Simulation summary

Crystal  Case  Method  Remark  Bader charge of In (ground state) [e]  Bader charge of In (with the core hole, counting its charge) [e]
hydroxylated bixbyite In2O3(111), with 3.4 bridging OH per nm²  surface In atom (bonded to 5 O; 1.4 Å below the adsorbate-free surface's top heavy atom) beside the adsorbed product of the step O-InMe2* + O3 → O-InMe(CH2-OOOH)* (earlier: InMe3 binds at O-H and loses Me as CH4), coverage 0.56 per nm²  r²SCAN on r²SCAN+rVV10 geometries  the product may have lower forms  1.93  2.34